LiSr4B3N6 (Im-3m, cubic) / hybrid DFT (HSE06) / calculated direct band gap 4.176 eV
Cs2TaSCl5 (I4mm) / hybrid DFT (HSE06) / calculated direct band gap 3.506 eV
Cd5OSe4 (I-4m2) / M06-2X / calculated direct band gap 3.701 eV
Sn3S2Se4 (P-3m1) / HSE06+D3 / calculated direct band gap 1.862 eV
MgSO4 (I-4, tetragonal) / hybrid DFT (HSE06) / calculated direct band gap 7.383 eV
ordered ScIn0.5Ga0.5O3 (P-3m1, trigonal), at a pressure of 6 GPa / DD-r²SCANH / calculated direct band gap 4.994 eV
CsK2ScP2O8 (P-3m1, trigonal) / vdW-DF3-opt1 / calculated direct band gap 4.340 eV
Cd3Hg2Zn2Te7 (R3m) / HISS / calculated direct band gap 1.181 eV
ordered Ga0.4Al0.6P0.2Sb0.8 (R3m, rhombohedral), +3% shear, axes [0001] and [11-20] / TASK / calculated direct band gap 1.064 eV
Mg2CdZnTe4 (P-4m2) / PBE0 / calculated direct band gap 3.042 eV
CsRbLiInH6 (P3m1, trigonal), under biaxial strain of -1.6% in the (0001) plane / DFT-PBEsol / calculated direct band gap 1.673 eV
ordered Cd2PbSe2.5Te0.5 (P3m1, trigonal), at a pressure of 0.5 GPa / evGW0@r²SCAN / calculated direct band gap 1.220 eV